Q: What does HSE06@PBE give for Zn$_{2}$InAlO$_{5}$ (P6$_{3}$/mmc, No. 194)?
A: The calculated E$_{g}$ is 3.50 eV.

Q: What does DFT-HSE06 give for GaAs?
A: The calculated E$_{g}$ is 0.92 eV.
In experiments on it, the band gap is 1.43 eV (zincblende).

Task: estimate the SCAN result for CrAl3O6 (R3) (at 1.5 GPa) (remark: doubtful: the k-points may have missed a band edge, or a crossing of bands).
Answer: electron effective mass m* 3.06 m₀

Q: What does PET-OMat-S+D3(BJ) (machine-learned potential) give for ordered In$_{0.25}$Ga$_{0.75}$Se$_{0.75}$S$_{0.25}$ (P3m1, No. 156) (+3% [11$\bar{2}$0]/[0001] shear strain)?
A: The strain energy E$_{s}$ is 0.647 meV/atom and the τ$_{shear}$ is 0.270 GPa.